## a-In–Ga–Zn–O with cation ratio In:Ga:Zn = 2:1:1, O atom (bonded to 1 In, 1 Ga and 2 Zn at 1.95 to 2.17 Å), melt-quench model no. 8, without defects
LAK on r2SCAN geometries results
remark: such values missed their lab check; a learned potential made the glass
¹⁷O NMR quadrupolar coupling parameter C_Q: 2.94 MHz

## Si2H6(ads) → 2 SiH3(ads) on Mo(321) with 7.2 preadsorbed Cl atoms per nm², slab area 1.11 × 10⁻¹⁴ cm² per cell
optB88-vdW//rev-vdW-DF2 results
remark: the same calculation in rev-vdW-DF2 missed its lab check on clean surfaces' barriers; the layer rearranges into a higher form than its reference, and a lower one may exist; only an estimate, as no saddle converged
reverse reaction barrier with respect to separately adsorbed products: 2.89 eV
apparent activation energy relative to the gas-phase reactant: -0.35 eV